Ba2La2Sb2O (I4/mmm, tetragonal) / r2SCAN+rVV10 / avg. Bader charge (Ba): 1.22 e / avg. Bader charge (La): 1.38 e / avg. Bader charge (Sb): -1.89 e / avg. Bader charge (O): -1.43 e
K2AgTaS4 (Fddd, orthorhombic) / r2SCAN+rVV10 / hole effective mass along a: 0.86 mₑ / hole eff. mass (b direction): 2.0 mₑ / effective mass of holes in the c direction: 3.3 mₑ
La2Ni4InGe3 (P-4m2, tetragonal) / DFT (r2SCAN) / avg. Bader charge (La): 1.54 e / avg. Bader charge (Ni): -0.45 e / avg. Bader charge (In): 0.12 e / avg. Bader charge (Ge): -0.46 e
LiNbFeGe (F-43m, cubic) / DFT (r2SCAN) / per-atom electron population of the occupied Nb(4d) states: 4.5 / occupied Nb 4d band center relative to the valence band maximum: -2.30 eV / per-atom electron population of the occupied Fe(3d) states: 7.0 / occupied Fe 3d band center relative to the valence band maximum: -1.43 eV / per-atom electron population of the occupied Ge(4s) states: 1.3 / occupied Ge 4s band center relative to the valence band maximum: -9.52 eV
C20H24N2O6 (P-1) / r2SCAN+rVV10 / m*h (9° off [1−10]): 0.98 mₑ / m*h (9° off [110]): 7.8 mₑ
Y2Ti2O7 (P21) / hybrid DFT (HSE06) / calculated minimum vertical gap between the valence and conduction bands: 4.74 eV / calculated Eg (with SOC): 4.74 eV
Sc3Ag4Si4 (Immm) / DFT (r2SCAN) / Sc 3d PDOS at EF (states/eV/Sc atom): 0.79 / Ag 4d PDOS at EF (states/eV/Ag atom): 0.065 / Si 3p PDOS at EF (states/eV/Si atom): 0.30
Y2NbPt9 (P4/mmm) / DFT (r2SCAN) / intraband plasma frequency: 3.10 eV / RMS Fermi velocity: 4.42 ×10⁵ m/s / resistivity–mean free path product (ρλ): 26.3 ×10⁻¹⁶ Ω m² / lowest plasma frequency ωp: 2.99 eV / maximum Drude plasma frequency: 3.15 eV / ρ0λ along the best axis: 25.9 ×10⁻¹⁶ Ω m²
Ce2N2H (P-3m1, trigonal) / DFT (r2SCAN) / per-atom electron population of the occupied Ce(5d) states: 1.6 / occupied Ce 5d band center relative to the Fermi level: -3.47 eV / per-atom electron population of the occupied Ce(4f) states: 1.0 / occupied Ce 4f band center relative to the Fermi level: -1.32 eV / per-atom electron population of the occupied N(2p) states: 3.8 / occupied N 2p band center relative to the Fermi level: -3.03 eV
Sr2InRhO5 (Cmc21, orthorhombic) / DFT (r2SCAN) / formation enthalpy: -2.1 eV atom⁻¹
Rh2Zn (Cm) / DFT (r2SCAN) / C11: 351 GPa / C12: 147 GPa / C13: 181 GPa / C22: 347 GPa / C23: 142 GPa / C33: 314 GPa
Ca2AlTiO6 (C2/m, monoclinic) / DFT (r2SCAN) / μ_Ti: -0.04 μ_B